compound & symmetry & case & functional & result \\
\hline
Y6BiSb5 & C2/m & 121Sb Mössbauer spectrum & r²SCAN+rVV10 & average isomer shift relative to InSb 1.48 mm/s \\
Na2AcNpCl8 & P2/m & - & r²SCAN+rVV10 shifted to the HSE06 gap & direct optical absorption onset E_onset at 1 μm⁻¹ 4.69 eV; theoretical onset energy in excess of the band gap Eg 1.00 eV; direct optical absorption onset E_onset at 10 μm⁻¹ 5.29 eV; coefficient of direct absorption for 589 nm light 0.00 per μm; ideal solar cell efficiency for a 0.5 μm thick absorber with direct absorption only 0.0 % \\
Ni4Pt2Ga & P1 & - & DFT (r2SCAN) & unscreened plasma frequency 3.26 eV; root-mean-square Fermi velocity 2.70 ×10⁵ m/s; ρλ 17.2 ×10⁻¹⁶ Ω m²; lowest plasma frequency ωp 3.05 eV; plasma frequency along the direction where it is highest 3.40 eV; resistivity–mean free path product along the best axis 15.9 ×10⁻¹⁶ Ω m² \\
MgCu14Ga & Amm2 & - & DFT (r2SCAN) & Bader partial charge averaged over Mg sites 1.58 e; Bader partial charge averaged over Cu sites -0.11 e; Bader partial charge averaged over Ga sites -0.10 e \\
Rb3HSe & Pm-3m & - & DFT (r2SCAN) & r2SCAN band gap without spin-orbit coupling 3.08 eV \\
MnAu3Zn2 & P4/mmm & - & DFT (r2SCAN) & bare Drude plasma energy 7.77 eV; lowest principal unscreened plasma frequency 7.02 eV; plasmonic figure of merit −ε′/ε″ at 633 nm 1.3; solar-weighted absorptance of an optically thick sample 22 %; luminous transmittance of a 10 nm thick film 35 %; hyperbolic spectral bandwidth Δ(ħω) 0.00 eV \\
Na2Li3AuO4 & C2/m & - & DFT (r2SCAN) & ΔEf -1.5 eV atom⁻¹ \\
La6InSb2Te3 & C2/m & - & r²SCAN+rVV10 & bulk modulus K 55 GPa \\
Y3ScTe4 & Cmmm & - & r²SCAN+rVV10 & elastic constant C11 107 GPa; elastic constant C12 16.7 GPa; elastic constant C13 82.3 GPa; elastic constant C22 173 GPa; elastic constant C23 16.5 GPa; elastic constant C33 106 GPa \\
Ir2AuIn4 & R-3m & - & DFT (r2SCAN) & mean Bader basin volume V_Bader of Ir 24.2 Å^3; mean Bader basin volume V_Bader of Au 25.8 Å^3; mean Bader basin volume V_Bader of In 19.0 Å^3 \\
Co3NiRh4 & I4/mmm & - & DFT (r2SCAN) & bare Drude plasma energy 6.87 eV; lowest principal unscreened plasma frequency 6.48 eV; plasmonic figure of merit −ε′/ε″ at 633 nm 0.43; solar-weighted absorptance of an optically thick sample 28 %; luminous transmittance of a 10 nm thick film 15 %; hyperbolic spectral bandwidth Δ(ħω) 0.00 eV \\
RbCdFeBr5 & C2/c & - & r²SCAN+U+rVV10 & per-atom electron population of the occupied Br(4p) states 5.6; occupied Br 4p band centre relative to the VBM -1.88 eV \\
Sc2PtAu & P4/mmm & - & DFT (r2SCAN) & nearest-neighbour bond length d(Sc–Pt) 2.85 Å; nearest-neighbour bond length d(Sc–Au) 2.93 Å \\
SrZrRuO6 & P-31c & - & DFT (r2SCAN) & Bader partial charge averaged over Sr sites 1.70 e; Bader partial charge averaged over Zr sites 2.65 e; Bader partial charge averaged over Ru sites 2.27 e; Bader partial charge averaged over O sites -1.10 e \\
La2Cr2Si2N & C2/m & - & DFT (r2SCAN) & mean Bader basin volume V_Bader of La 21.4 Å^3; mean Bader basin volume V_Bader of Cr 13.6 Å^3; mean Bader basin volume V_Bader of Si 23.4 Å^3; mean Bader basin volume V_Bader of N 13.7 Å^3 \\
La3Pd2PtIn3 & P-62m & - & DFT (r2SCAN) & imaginary dielectric function ε2 (interband only) at 3 eV 12; imaginary dielectric function ε2 (interband only) at 5 eV 7.7 \\
Sr2CaTeO6 & Fm-3m & - & r²SCAN shifted to the HSE06 gap & long-wavelength refractive index 1.82; high-frequency dielectric constant 3.31; n at 589 nm 1.84; V-number 51; direct optical absorption onset E_onset at 1 μm⁻¹ 6.27 eV; theoretical onset energy in excess of the band gap Eg 0.95 eV \\
C6H6O3 & P-1 & - & r²SCAN + spin-orbit coupling & spin splitting ΔEVB 0.00 meV; coefficient α of the SOC-induced valence-band spin splitting 0.00 eV Å; conduction-band spin splitting Δc 0.00 meV; conduction band spin splitting parameter αc 0.00 eV Å \\
disilver chromate & Fddd & - & DFT (r2SCAN) & per-atom electron population of the occupied Ag(4d) states 9.8; occupied Ag 4d band centre relative to the VBM -2.23 eV; per-atom electron population of the occupied Cr(3d) states 3.9; occupied Cr 3d band centre relative to the VBM -5.00 eV; per-atom electron population of the occupied O(2p) states 4.8; occupied O 2p band centre relative to the VBM -3.92 eV \\
AgAl4 & I4/m & - & DFT (r2SCAN) & bare Drude plasma energy 9.54 eV; lowest principal unscreened plasma frequency 9.15 eV; lowest plasmon excitation energy 15.31 eV; plasmonic figure of merit −ε′/ε″ at 633 nm 0.96; solar-weighted absorptance of an optically thick sample 16 %; luminous transmittance of a 10 nm thick film 11 % \\
BaFe2(PO4)2 & P1 & - & r²SCAN+U & splitting between the top valence band and the next same-spin band 0.22 eV \\
TaW3Mo4 & Pmmm & - & DFT (r2SCAN) & mean Bader basin volume V_Bader of Ta 14.7 Å^3; mean Bader basin volume V_Bader of W 16.8 Å^3; mean Bader basin volume V_Bader of Mo 15.7 Å^3 \\
Cu3Co(PO4)4 & Pm & - & r²SCAN+U & density 3.55 g/cm3 \\
Y3NiAl3Ge2 & P-62m & - & DFT (r2SCAN) & Bader partial charge averaged over Y sites 1.57 e; Bader partial charge averaged over Ni sites -2.24 e; Bader partial charge averaged over Al sites 0.64 e; Bader partial charge averaged over Ge sites -2.19 e \\
SrCaCr(PO4)2 & P-1 & - & r²SCAN+U & theoretical band gap 3.2 eV \\
YCl4 & C2/m & - & r²SCAN+rVV10 & me* 2.90 m_e \\
TiCo2Zn & Fm-3m & - & DFT (r2SCAN) & per-atom electron population of the occupied Ti(3d) states 3.1; band center ε_3d − EF of occupied Ti states -1.93 eV; per-atom electron population of the occupied Co(3d) states 7.9; band center ε_3d − EF of occupied Co states -1.76 eV; per-atom electron population of the occupied Zn(3d) states 9.9; band center ε_3d − EF of occupied Zn states -6.93 eV \\
LaCuAlGe2 & I-4m2 & - & DFT (r2SCAN) & EFG Vzz (La) 4.56 ×10²¹ V/m²; EFG asymmetry parameter η at the La site 0.00; magnitude of the La quadrupole coupling constant 22.7 MHz; frequency of the uppermost La NQR line 4.87 MHz; EFG Vzz (Cu) -1.23 ×10²¹ V/m²; EFG asymmetry parameter η at the Cu site 0.00 \\
Ag3Bi3ZrSe8 & R-3m & - & r²SCAN+rVV10 & per-atom electron population of the occupied Se(4p) states 4.7; occupied Se 4p band centre relative to the VBM -3.02 eV \\
Mg3Bi & I4/mmm & - & DFT (r2SCAN) & theoretical band gap 0.0 eV \\
CuScSnSe3 & C2/m & - & DFT (r2SCAN) & per-atom electron population of the occupied Se(4p) states 4.7; occupied Se 4p band centre relative to the VBM -3.55 eV \\
C12H12Cl2N2Zn & P21/m & - & hybrid DFT (HSE06) & theoretical band gap 3.8 eV \\